DFT results

rigid-ion Morse (force field) run on Ba3SrSn2O8 (Cm) (remark: doubtful) finished: polycrystalline transverse sound velocity = 2.792 km s⁻¹, ΘD (elastic) = 367.6 K
HSE run on VMo4Ir5(110) surface (P4/mmm, No. 123), thickness t = 5.8 Å finished: electron work function = 4.71 eV
r²SCAN run on TaSn2(11-20) surface (P6222, No. 180), thickness t = 11.6 Å finished: DOS within ~0.2 eV of EF = 0.540 states/eV per atom
optB88-vdW run on Ti2TaNbRu2Al10 (I4/mmm, No. 139) finished: DOS within ~0.4 eV of EF = 0.660 states/eV per atom, ΔE_mix vs. P4/mmm TiTaRuAl5 and P4/mmm TiNbRuAl5 = -0.220 meV atom⁻¹
r²SCAN+D3(BJ) run on Sc6PtP2Se3 (P-1, No. 2), neutral Pt antisite on the P site, periodic cell with 36 atoms finished: DOS within ~0.4 eV of EF = 0.484 states/eV per atom
optB86b-vdW run on silver tricyanomethanide (Ima2, No. 46) finished: theoretical maximum bandgap in the neighbourhood of the Fermi energy = 3.375 eV, theoretical highest occupied to lowest unoccupied eigenvalue gap = 3.375 eV
HSE run on HfMoAs (P-62m, No. 189) finished: DOS within ~0.2 eV of EF = 0.266 states/eV per atom
HSE run on Zr6CI12 (R-3) finished: theoretical maximum bandgap in the neighbourhood of the Fermi energy = 1.258 eV, theoretical highest occupied to lowest unoccupied eigenvalue gap = 0.725 eV